Computed values

Calculations on an ordered alloy formed by replacing 1 out of every 8 Al atoms with Sc in AlN (P6_3mc) (hexagonal wurtzite, P3m1-symmetric Al7ScN8 cell with no net charge, stretched along [0001], free of lateral and shear stress) with r²SCAN yield a lateral strain normal to both the tensile axis and [2-1-10] at 15% elongation of -2.0 %, a lateral strain normal to both the tensile axis and [2-1-10] at 15.6% elongation of -2.0 % and a lateral strain normal to both the tensile axis and [2-1-10] at 16% elongation of -2.0 %.
With r²SCAN, we obtain for AlRu (Pm-3m) (tensile loading in the [110] direction, uniaxial stress state) (remark: run without spin, though a magnetic state lies lower at the highest stress; past the first instability in r2SCAN) a transverse strain along [001] at 17.5% tensile strain of -3.4 %, a transverse strain along [001] at 20% tensile strain of -3.5 %, a transverse strain along [001] at 22.5% tensile strain of -3.6 %, a transverse strain along [001] at 25% tensile strain of -3.7 %, a transverse strain along [001] at 27.5% tensile strain of -3.9 % and a transverse strain along [001] at 30% tensile strain of -4.0 %.
Calculations on InP (F-43m) (under a constant hydrostatic tension of 2 GPa, in tension along [100], other stresses relaxed, stress and strain counted from the hydrostatic state) with r²SCAN yield a transverse strain along [010] at 15% tensile strain of -3.8 %, a transverse strain along [010] at 17.5% tensile strain of -4.1 %, a transverse strain along [010] at 20% tensile strain of -4.5 %, a transverse strain along [010] at 22.5% tensile strain of -4.7 %, a transverse strain along [010] at 25% tensile strain of -4.9 % and a transverse strain along [010] at 27.5% tensile strain of -5.1 %.
Calculations on Ga2O3 (C2/m) (isostructural with β-Ga2O3, b < c < a setting, β = 104°, [100] compressive loading, remaining stresses relaxed to zero) with r²SCAN yield a transverse strain ε_⊥ orthogonal to [010] and the load under an applied compressive strain of 10% of 4.7 % and a transverse strain ε_⊥ orthogonal to [010] and the load under an applied compressive strain of 12% of 6.7 %.